* bare TiN(100) surface, MoO2Cl2 adsorbed on a full inhibitor layer of p-toluidine (bound by toluidine → C7H8N* + ½ H2; 5.6 per nm²), 1.78 nm² cell, gas at 10 Pa: transition-state theory on rev-vdW-DF2//r2SCAN+rVV10 (remark: not checked against measurements; with estimated vibrations) log10 of the equilibrium fractional coverage by the intact molecule at 400 °C, ignoring reactions -10.2
* amorphous HfO2 film surface with an areal OH density of 6.7/nm², reaction Hf(NO3)4 → Hf(NO3)3* + NO3* at a full inhibitor layer of (dimethylamino)trimethylsilane (bound by SiMe3(NMe2) + H* → SiC3H9* + C2H7N; 2.5 per nm²), 1.19 nm² cell, gas at 10 Pa: transition-state theory on r2SCAN+rVV10 (remark: not checked against measurements; from a constrained structure, not a true saddle; one patch of a glass that a learned potential made; the product can fall back, so it assumes a further step that takes 1 s; the top may be a constrained point on the way into the layer; the top of the way in, as none of the reaction's own was located; with estimated vibrations) log10 of the site-normalised net rate (s⁻¹) at 150 °C, parallel reactions not considered -4.3, log10 of the site-normalised net rate (s⁻¹) at 250 °C, parallel reactions not considered -6.5, log10 of the site-normalised net rate (s⁻¹) at 350 °C, parallel reactions not considered -8.0